r²SCAN gives the intermetallic CaAuPb (021) surface (space group Pmmn) a γ_surf of 0.61 J/m2.
r²SCAN gives the (100) surface of AgTe (silver telluride) (space group Fm-3m) a γ_surf of 0.27 J/m2.
r²SCAN gives the (001) surface of Ra2Pt2SiP (space group P21) a γ_surf of 0.79 J/m2.
r²SCAN predicts that the (001) surface of LaTa7W2 (space group P4/nmm) has a γ_surf of 0.54 J/m2.
r2SCAN+rVV10 predicts that the intermetallic AcIn (100) surface (space group Pm-3m) has a γ_surf of 1.14 J/m2.
r²SCAN predicts that the intermetallic HfIrSn (10-11) surface (space group P-62m) has a γ_surf of 1.47 J/m2.
r2SCAN+rVV10 gives the (0001) surface of HfSn2S6 (hafnium tin sulfide) (space group P-3m1) (alternative slab cut) a γ_surf of 0.14 J/m2.
PBE predicts that the (001) surface of D022 HfAl3 (space group I4/mmm) has a γ_surf of 1.80 J/m2.
PBE predicts that the L10 NiZn (100) surface (NM calculation) has a γ_surf of 1.72 J/m2.
r²SCAN gives the intermetallic Sr2PdAu (331) surface (space group Fm-3m) a γ_surf of 0.62 J/m2.
r²SCAN gives the intermetallic BaSn (010) surface (space group Cmcm) a γ_surf of 0.30 J/m2.
r²SCAN predicts that the (114) surface of SrPd2As2 (strontium palladium arsenide) (space group I4/mmm) has a γ_surf of 0.75 J/m2.
r2SCAN+rVV10 predicts that the (011) surface of LaPt (space group Pmma) (remark: perhaps lowered by a distortion) has a γ_surf of 1.10 J/m2.
r²SCAN gives the L10 CuAu (110) surface a γ_surf of 1.28 J/m2.
r²SCAN predicts that the (110) surface of TaON (space group P213) has a γ_surf of 0.96 J/m2.
r²SCAN gives the (10-13) surface of PrCuSi (praseodymium copper silicide) (space group P63/mmc) a γ_surf of 1.35 J/m2.
r²SCAN gives the (10-12) surface of ScHfV2Si2 (space group P-3m1) a γ_surf of 1.55 J/m2.
r²SCAN predicts that the (211) surface of AuBe (space group Pm-3m) has a γ_surf of 1.10 J/m2.
r²SCAN gives the (010) surface of PrNiH2 (praseodymium nickel hydride) (space group Cmcm) a γ_surf of 0.77 J/m2.
r2SCAN+rVV10 predicts that the BaSeS (011) surface (space group P-1) has a γ_surf of 0.44 J/m2.
PBE gives the intermetallic ScGa2 (101) surface (space group Imma) a γ_surf of 1.27 J/m2.
r²SCAN gives the (112) surface of YPd2Si2 (yttrium palladium silicide) (space group I4/mmm) a γ_surf of 1.44 J/m2.
r²SCAN gives the intermetallic Ba2RhIr3 (10-11) surface (space group R-3m) (alternative slab cut) a γ_surf of 0.91 J/m2.
PBE gives the (100) surface of LiBaPtGe (lithium barium platinum germanide) (space group P21/m) a γ_surf of 0.44 J/m2.